Computed values

[PBEsol] HfZrSn₂S₈ in C2/m, monoclinic, (001) biaxial strain, ε = +2.4%: strain energy = 6.653 meV/atom, mean in-plane stress σ_∥ (positive = tensile) = 1.962 GPa
[PET-OMat-S (machine-learned potential)] V₂CrSi₆ in C222, orthorhombic, (100) biaxial strain, ε = +2%: strain energy = 12.54 meV/atom, mean in-plane stress σ_∥ (positive = tensile) = 7.796 GPa
[MACE-MPA-0+D3(BJ) (machine-learned potential)] YBrClI in P-1, -0.5% uniaxial strain along [010]: strain energy = 0.122 meV/atom, applied uniaxial stress (σ > 0 for tension) = -0.250 GPa
[PBEsol] Zr₅Ru₄In in P4/mmm, tetragonal, under uniaxial strain of -1.2% in the [100] direction: strain energy = 2.203 meV/atom, applied uniaxial stress (σ > 0 for tension) = -3.113 GPa
[PET-OMAD-S (machine-learned potential)] FeSbTe in P2₁/c, monoclinic, under uniaxial strain of +0.75% in the [100] direction: strain energy = 0.589 meV/atom, applied uniaxial stress (σ > 0 for tension) = 1.295 GPa
[MACE-MPA-0 (machine-learned potential)] Mn₂Al in I4/mmm, tetragonal, (110) biaxial strain, ε = -0.5%: strain energy = 0.516 meV/atom, mean in-plane stress σ_∥ (positive = tensile) = -1.481 GPa
[r2SCAN] Pb₄Cd₂TeSSe₄ in C2, monoclinic, (100) biaxial strain, ε = -0.8%: strain energy = 0.922 meV/atom, mean in-plane stress σ_∥ (positive = tensile) = -0.606 GPa
[SevenNet-l3i5 (machine-learned potential)] Hf₂FeIr₃ in Cmmm, orthorhombic, under uniaxial strain of -0.75% in the [001] direction: strain energy = 0.395 meV/atom, applied uniaxial stress (σ > 0 for tension) = -1.029 GPa
[r2SCAN] Ta₂Co₂Al in P4/mbm, tetragonal, (001) biaxial strain, ε = +1.5% (remark: doubtful): strain energy = 5.152 meV/atom
[HSE06] CaPdBN in P4/nmm, +1% biaxial strain in the (110) plane (remark: doubtful): strain energy = 2.079 meV/atom
[r2SCAN] BaTi2O5 in C2/m, +1.12% shear strain between [100] and [010]: strain energy = 0.379 meV/atom, shear component of the stress tensor = 0.992 GPa
[PBEsol] CaScSb₂ in I4/mmm, tetragonal, (001) biaxial strain, ε = +2.4% (remark: doubtful): strain energy = 8.359 meV/atom
[rev-vdW-DF2] ZrMo₃S₈ in Imm2, orthorhombic, (010) biaxial strain, ε = -1%: strain energy = 2.975 meV/atom, mean in-plane stress σ_∥ (positive = tensile) = -2.444 GPa
[rev-vdW-DF2] C₁₀H₄Cl₅NO₂S in P1̄, triclinic, under uniaxial strain of -3% in the [001] direction, other dimensions fixed: strain energy = 0.994 meV/atom, applied uniaxial stress (σ > 0 for tension) = -0.716 GPa
[r2SCAN] H-type La₂Si₂O₇, under uniaxial strain of +1.6% in the [010] direction: strain energy = 1.512 meV/atom, applied uniaxial stress (σ > 0 for tension) = 2.267 GPa
[r2SCAN] scheelite-type YVO₄ in I4₁/a, tetragonal, under uniaxial strain of -3% in the [001] direction: strain energy = 6.147 meV/atom, applied uniaxial stress (σ > 0 for tension) = -5.464 GPa